Simulation summary

Ir(111)-(2×2) with 0.25 ML of O in fcc sites, surface Ir atom (bonded to 9 Ir, and to Al of the adsorbate; 1.2 Å below the adsorbate-free surface's top heavy atom) beside reacted AlHMe2 (split into CH3Al (on Ir and O), H (on Ir) and CH3 (on O)), coverage = 0.98/nm2; RPBE ΔSCF on r2SCAN+rVV10 geometries (remark: its lab check passed, but had no case like this; other products may be lower); Ir 4f7/2 XPS peak position on a Fermi-referenced binding-energy scale calibrated with one measured line: 60.40 eV; Ir 4f7/2 core-level shift with respect to the substrate line: -0.40 eV